Computed values

[DFT (r2SCAN)] ordered Mg0.75Zn0.25Se (#166) (remark: doubtful: it includes the strain energy of another functional's geometry): ΔH_f = -1.22 eV per atom
[PET-OMat-S (machine-learned potential)] Mg3Ag2S4 (#215): ΔH_f = -0.88 eV per atom
[revPBE] Sr2TiSnO6 (P4/mmm): ΔH_f = -2.57 eV per atom
[DFT-PBEsol] Rb2SiF6 (Fm-3m): ΔH_f = -3.20 eV per atom; vs observed: formation enthalpy -2838 kJ/mol (single crystal, 298 K)
[MACE-MPA-0 (machine-learned potential)] ordered Sn0.25Si0.75C (#156): ΔH_f = 0.08 eV per atom
[MACE-MPA-0 (machine-learned potential)] WReSe2Te2 (P3m1) (remark: doubtful: it includes the strain energy of another functional's geometry): ΔH_f = -0.10 eV per atom
[DFT-PBE] AuZr2 (I4/mmm): ΔH_f = -0.44 eV per atom
[DFT-PBE] La2FeCoSi2 (#115): ΔH_f = -0.64 eV per atom
[PBE+U] BaSrCoF6 (#41): ΔH_f = -3.56 eV per atom
[DFT (r2SCAN)] Sc2S2Se (I-4m2) (remark: doubtful: it includes the strain energy of another functional's geometry): ΔH_f = -1.87 eV per atom
[MACE-MPA-0+D3(BJ) (machine-learned potential)] lead metastannate (#63): ΔH_f = -1.64 eV per atom
[DFT-PBE] GaAl5P3As3 (#8): ΔH_f = -0.52 eV per atom
[PBE+D3(BJ)] BiSbI6 (#146): ΔH_f = -0.73 eV per atom
[DFT-PBEsol] Ti2HgN2 (#99) (remark: doubtful: it relaxed to a cell whose proportions differ from the given one's by over 8%): ΔH_f = -1.20 eV per atom
[DFT-PBEsol] IrPtNiAl3 (#99): ΔH_f = -0.85 eV per atom
[DFT-PBE] ordered SrTi0.5Hf0.5O3 (#225) (remark: doubtful: it includes the strain energy of another functional's geometry): ΔH_f = -3.44 eV per atom